Simulation summary

CoNi5Rh2 (Pbam) by r2SCAN meta-GGA → nearest-neighbour bond length d(Co–Rh) 2.51 Å, nearest-neighbour spacing d(Ni–Ni) 2.51 Å
ordered BeSiAs₁.₅P₀.₅ (C2, monoclinic) by GW (G0W0@r2SCAN) → calculated band gap Eg 1.88 eV